Calculated properties

In (Im-3m, No. 229) / RPBE / density of states within about 0.2 eV of the Fermi level 0.472 states/eV per atom / mean Fermi velocity 14.71 10⁵ m/s
hexagonal La2O3 (P-3m1, No. 164), neutral La self-interstitial, 30-atom supercell / DFT (PBEsol) (remark: doubtful: the moment doesn't fit the electron count, so bands are partly filled on this k-mesh) / net spin moment of the cell 0.625 μB / largest spin moment on one atom 0.051 μB
ScAl3N4 (Pm-3m) / PET-OMAD-S (machine-learned potential) / highest zone-centre vibration of the computed cell 715.0 cm⁻¹ / energy of mixing from ScN and AlN in the Fm-3m structure 158.0 meV/atom
GaAl2P2As (P3m1), Pb substituting for Al (next to 3 As and 1 P), 1 in 8 / DFT (PBEsol) / lattice constant a 3.942 Å / lattice constant c 9.688 Å / mean distance from the doped site to its 4 nearest neighbours 2.667 Å / change in volume per atom 2.801 %
gamma-N4Sn3, neutral N self-interstitial, Sn-rich case, periodic cell with 28 atoms / DFT (PBEsol) (remark: doubtful) / defect formation energy 3.43 eV
beta-N4Si3 (P6_3/m, No. 176), Ge incorporated on the N sublattice (site 1 of 2), 1-in-16 replacement / DFT (r2SCAN) (remark: doubtful: it includes the strain energy of another functional's geometry) / substitution energy 7.68 eV
S7SeW4, neutral S-site vacancy (site 1 of 3) in a sheet, 36-atom supercell / DFT (PBEsol) (remark: doubtful) / electron affinity 4.44 eV
cadmium zinc oxide (CdZn3O4) (P3m1, No. 156), N incorporated on the O sublattice (site 1 of 4), doped with 6.25% nitrogen / DFT (PBE) / lattice constant a 3.340 Å / lattice constant c 11.04 Å / mean distance from the doped site to its 4 nearest neighbours 1.973 Å / change in volume per atom -0.201 %
Ga2SeTe (P3m1, No. 156) / PBE+D3 / volume 28.3 Å³/atom
indium gallium arsenide (In2GaAs3) (Cm, No. 8), neutral antisite As on the Ga sublattice, biaxially strained by -1% in the (001) plane, supercell of 30 atoms, pure-element chemical potentials / DFT (PBE) (remark: doubtful) / defect formation energy 1.58 eV
In2SbAs (Cm) / PET-MAD-S 1.6 (machine-learned potential) / energy of formation -0.29 eV/atom
lautite (AsCuS) / revPBE+D3(BJ) / density of states within about 0.4 eV of the Fermi level 0.103 states/eV per atom